When Ti(cyclo[CCHCHCHCH])Cp adsorbed on Si/Ti-terminated C54-TiSi2(131) (axes a < b < c) is calculated with rev-vdW-DF2 (remark: an adsorbate's ring lies on the surface, and has nearly left its metal), the shortest bond from adsorbate Ti to surface Si is 2.62 Å, the shortest bond from adsorbate Ti to surface Ti is 2.99 Å, the shortest bond from adsorbate C to surface Ti is 2.26 Å, the longest Ti-C bond length within the adsorbate is 2.40 Å and the longest C-C bond length within the adsorbate is 1.44 Å.